First-principles data

[r²SCAN+U] Pu3O5N (C2/c, no. 15): average Bader volume per Pu atom = 15.1 Å³, average Bader volume per N atom = 13.0 Å³, average Bader volume per O atom = 11.8 Å³